Computed values

## unsaturated bond on a Si atom bonded to three other Si atoms, close to the interface of SiO2 on Si(001), model 3, 0.8 Å into the Si from interface 2, total charge 0, reaction: Si• + HCl → Si-Cl + H
r²SCAN+rVV10 results
remark: one path at one site in one model; may include a change elsewhere in the stack; not checked against measurements
E(separated products) − E(separated reactants): 0.94 eV